Calculated properties

formula & functional & energy per unit interface area [J m-2] \\
\hline
TaSi$_2$ contact to CdZnTe$_2$ (001) & r2SCAN meta-GGA & 1.55 \\